We ran vdW-DF-cx on CdCu4In [F-43m] and found that its D(E) averaged from about 0.2 eV below to about 0.2 eV above EF is 0.401 states/eV per atom.
When MoWO5 [Amm2] (at 2 GPa) is calculated with r²SCAN, the D(E) averaged from about 0.2 eV below to about 0.2 eV above EF is 0.300 states/eV per atom.
We ran optB88-vdW on PdNiHf8 [P4/mmm] and found that its D(E) averaged from about 0.2 eV below to about 0.2 eV above EF is 1.042 states/eV per atom.
We ran r²SCAN on WN (tungsten mononitride) [P63/mmc] (on the lattice of NbN) and found that its D(E) averaged from about 0.2 eV below to about 0.2 eV above EF is 0.484 states/eV per atom.